Calculations on polar orthorhombic (Pca21) ZrO2 with Ca on 3.12% of the cation sites and Nb on 6.25% of the cation sites (stress-free, one quasi-random Zr29Nb2CaO64 cell, single domain, axis 1 the long one and 3 along the polarization as counted from fluorite) with r²SCAN (remark: not checked against measurements) yield an elastic constant C44 of 83 GPa, an elastic constant C55 of 80 GPa and an elastic constant C66 of 117 GPa. Calculations on an O vacancy near an interface of the HfO₂/SiO₂/Si(110) stack (0.6 Å into the amorphous SiO2 from interface 2, the first interface of SiO2 with HfO2, at a site bonded to 2 Hf + 1 Si) with HSE (remark: one site in one model; one charge is only metastable; not converged with the cell's size; this method missed its lab check; includes rebonding) yield a mass-weighted displacement ΔQ between the charge states (+2/+1) of 11.0 amu^½ Å. Calculations on the gas-phase reaction [FeI2]2 → 2 FeI2 with PBE0-D3(BJ) (remark: a ground state's spin is unsure) yield a dissociation enthalpy at 298 K of 159.2 kJ/mol and a reaction entropy at 298 K and 1 bar of 172 J/(mol K). With HSE, we obtain for interstitial H in amorphous In-Ga-Zn-O with an In:Ga:Zn atomic ratio of 4:1:1 (N = 174 atoms, sample 4, EF − E_CBM = 0, with respect to ½H₂) (remark: a learned potential made the glass; the activation energy is too high, to judge by measurements) a lowest formation energy plus long-range migration barrier (charge +1) of -0.10 eV. Calculations on HfCl4 adsorbed on a full inhibitor layer of butanethiol (bound by BuSH → C4H9S* + ½ H2; 5.4 per nm²) on bare platinum(111) (surface cell area 1.67 nm²) with optB88-vdW//r²SCAN+rVV10 (remark: not checked against measurements) yield a molecular adsorption energy (negative if bound) of -0.50 eV. With scalar-relativistic Hartree-Fock, we obtain for an isolated system of two neutral thallium atoms (lowest electronic state obtained, classical binary collision, repulsive part of the potential only, energy in the centre-of-mass frame) (remark: not checked against measurements) a momentum-transfer cross section (at 100 eV) of 6.38 Å², a momentum-transfer cross section (at 300 eV) of 4.26 Å², a momentum-transfer cross section (at 1000 eV) of 2.49 Å² and a momentum-transfer cross section (at 3000 eV) of 1.43 Å². Calculations on HO₂ adsorbed on the bare (111) facet of Cu (coverage 1.14 per nm², reacted: split into OH (on Cu) and O (on Cu), 1 O-O bond opened) with vdW-DF2 (remark: the same calculation in r2SCAN+rVV10 missed its lab check; other products may be lower) yield a reactive adsorption energy from the gas (negative if exothermic) of -4.23 eV. Calculations on an In atom (with a share of the trapped electrons; neighbours O at 2.10, 2.17, 2.38 and 2.42 Å; nearest metal In at 2.81 Å; 3.99 Å from the defect) at interstitial H (charge -1; as a hydroxyl; nearest metals Zn at 2.3 Å, Zn at 2.4 Å, Ga at 2.5 Å, In at 2.7 Å and In at 3.0 Å) in amorphous In-Ga-Zn-O (In:Ga:Zn = 1:2:1) with r²SCAN ΔSCF (remark: not checked against measurements; a learned potential made the glass; metals trap two of the electrons, and in HSE06 such forms are almost never as stable as charge +1; without the cell's charged background, about 0.2 eV higher per unit of positive charge) yield a core-level In 3d binding-energy shift (relative to its element's mean in the defect-free film) of -0.45 eV. Calculations on Si–N bond cleavage in Si(NH₂)₃-NHCH₃ (a cluster model of SiCN) by H₃PO₄ in aqueous solution (3 additional explicit H₂O, etchant at 1 mol L⁻¹, alternative pathway (associative) rather than the lowest found) with ωB97M-V/C-PCM//B3LYP-D4 (remark: this method missed its lab check; ωB97M-V's Si-N barriers are far below those from measured etch rates) yield a Gibbs energy barrier at 25 °C (largest rise from the reactants or any minimum reached first) of 60.0 kJ/mol. Calculations on N₂ on CsCl-type RuSi(110) terminated by both Ru and Si with rev-vdW-DF2 yield a shortest bond from adsorbate N to surface Ru of 1.99 Å and a N-N bond length within the adsorbate of 1.12 Å. With a collision-limit estimate on PBE0-D3(BJ), we obtain for the gas-phase reaction PbH3 → PbH2 + H (remark: not checked against measurements) a log10 of an upper bound on the high-pressure rate constant in s⁻¹ (200 °C) of 1.2, a log10 of an upper bound on the high-pressure rate constant in s⁻¹ (300 °C) of 3.7 and a log10 of an upper bound on the high-pressure rate constant in s⁻¹ (400 °C) of 5.6. Calculations on an interstitial silicon impurity just beneath the (111) face of iridium (most stable subsurface site at depths of 2.15 to 4.3 Å, 1.7 Si per nm²) with rev-vdW-DF2 (remark: metastable, as a structure with a displaced host atom lies over 1 eV lower) yield a vibrational frequency of Si in the fixed host (lowest of three modes) of 487 cm⁻¹, a vibrational frequency of Si in the fixed host (middle of three modes) of 489 cm⁻¹ and a vibrational frequency of Si in the fixed host (highest of three modes) of 543 cm⁻¹. With HSE06//r²SCAN+rVV10, we obtain for F-exchanged Si(110):H (one H per top Si atom) with 7.2 H per nm² converted to F (1.25 nm² supercell) (remark: r2SCAN+rVV10 missed its lab check on level shifts) a shift of the vacuum level from the unmodified surface (against the potential deep in the slab) of 1.37 eV. With DFT-LDA, we obtain for rocksalt MgO with 4 Mg replaced by Be in a supercell of 16 formula units (one quasi-random cell, (001) film clamped to the lattice of TiN, space group P1, pseudocubic axes a ≤ b, single domain at 0 K and fixed strain) (remark: not checked against measurements; r2SCAN+rVV10 missed a lab check of how strain shifts anatase's soft mode; r2SCAN+rVV10 misses the rise in permittivity seen in real (Be,Mg)O films) a polarization induced by 1 MV/cm (normal to the film, in the softer sense) of 0.73 μC/cm² and an energy density stored at 1 MV/cm (normal to the film, in the softer sense) of 0.37 J/cm³. With CCSD(T)//ωB97X-D3(BJ), we obtain for the gas-phase dissociative electron attachment e⁻ + PtHMe3 → PtMe3 + H⁻ (remark: not checked against measurements) a thermochemical threshold energy at 0 K of 1.68 eV. Calculations on acetylacetone (enol) adsorbed on bare Al(111) (coverage 0.91 per nm², intact) with r²SCAN+rVV10 yield a shortest bond from adsorbate C to surface Al of 2.11 Å, a shortest bond from adsorbate O to surface Al of 1.81 Å, a largest change in C-O bond length on adsorption of 0.232 Å, a largest change in C-C bond length on adsorption of 0.105 Å and a largest change in O-H bond length on adsorption of -0.051 Å.